{"compound": "amorphous SiO2 surface carrying 4.1 × 10¹⁴ OH/cm²", "system": "band of the bend of SiH bonded to two Cl and O (mixed with the skeletal bend at SiH bonded to two Cl and O; the higher in wavenumber of 2 such; one mode per cell) at the reacting site after the step O-H* + SiHCl3 → O-SiHCl2* + HCl, cell area 1.5 nm²", "method": "DFT (PBEsol)", "remark": "such values missed their lab check in r2SCAN+rVV10; one small patch, and a learned potential made the glass; the product may have lower forms", "harmonic vibrational wavenumber ν̃ [cm-1]": 805}
{"compound": "Si(110) with adsorbed H covering the rest of the surface", "system": "gain peak (mostly the Si-H stretch of SiH bonded to Si) in the infrared difference spectrum (after less before, reacting groups only, field normal to the surface, 20 cm-1 line width) of the step SiH2CH3* → SiH* + CH4(g) (at two bonded surface atoms (Si-SiH2CH3 and Si-H)), cell area 1.3 nm²", "method": "r²SCAN+rVV10", "remark": "the product may have lower forms", "harmonic vibrational wavenumber ν̃ [cm-1]": 2021}